Simulation summary

According to DFT-HSE06, B on N's site in Li3BN2 in P21/c (site 4e at 0.07 0.56 0.78) has a (+1/0) level relative to the valence band maximum of 0.90 eV, a (+1/0) level's depth below the conduction band minimum of 3.80 eV, a (0/-1) level relative to the valence band maximum of 2.58 eV, a (0/-1) level's depth below the conduction band minimum of 2.12 eV, a (-1/-2) level relative to the valence band maximum of 3.36 eV and a (-1/-2) level's depth below the conduction band minimum of 1.34 eV.
At the DFT-HSE06 level, antisite As on the B sublattice in cristobalite-type boron arsenate in I-4, no. 82 (remark: further charges may be stable) shows a (+2/0) level relative to the valence band maximum of 3.03 eV and a (+2/0) level's depth below the conduction band minimum of 3.83 eV.
According to r2SCAN with HSE06 band edges, a Ti vacancy defect in karrooite (magnesium dititanate) in Cmcm, no. 63 (remark: further charges may be stable) has a (+2/+1) level relative to the valence band maximum of 0.58 eV, a (+2/+1) level's depth below the conduction band minimum of 3.90 eV, a (+1/0) level relative to the valence band maximum of 1.21 eV, a (+1/0) level's depth below the conduction band minimum of 3.27 eV, a (0/-1) level relative to the valence band maximum of 1.59 eV and a (0/-1) level's depth below the conduction band minimum of 2.89 eV.
According to r2SCAN with HSE06 band edges, a Sb substitutional on Zr in monoclinic zirconium fluoride (ZrF4) in P2_1/c, no. 14 has a (+1/-1) level relative to the valence band maximum of 4.38 eV and a (+1/-1) level's depth below the conduction band minimum of 3.46 eV.
At the r2SCAN with HSE06 band edges level, a native Al interstitial in monoclinic monocalcium aluminate (CaAl2O4) in P2_1/m, no. 11 shows a (0/-1) level relative to the valence band maximum of 6.58 eV and a (0/-1) level's depth below the conduction band minimum of 0.30 eV.
According to PBE0, interstitial H in theta-Al2O3 in C2/m has a (+1/-1) level relative to the valence band maximum of 4.74 eV.
According to DFT-HSE06, N on S's site next to Ta on W's site in 2H-WS2 in P63/mmc has a (0/-1) level relative to the valence band maximum of 0.26 eV, a (0/-1) level's depth below the conduction band minimum of 1.25 eV, a (-1/-2) level relative to the valence band maximum of 0.80 eV and a (-1/-2) level's depth below the conduction band minimum of 0.71 eV.
According to r2SCAN with HSE06 band edges, antisite Se on the Hg sublattice in defect chalcopyrite HgAl2Se4 has a (+2/+1) level relative to the valence band maximum of 0.32 eV, a (+2/+1) level's depth below the conduction band minimum of 2.09 eV, a (+1/0) level relative to the valence band maximum of 0.83 eV, a (+1/0) level's depth below the conduction band minimum of 1.58 eV, a (0/-2) level relative to the valence band maximum of 1.87 eV and a (0/-2) level's depth below the conduction band minimum of 0.54 eV.